Simulation summary

Crystal; Method; Remark; Thermochemical threshold at 0 K [eV]
gas-phase dissociative ionization e⁻ + Au(PMe3) → Au⁺ + PMe3 + 2 e⁻; ωB97M-V//ωB97X-D3(BJ); "not checked against measurements; unsure, as CCSD(T) disagrees"; 10.13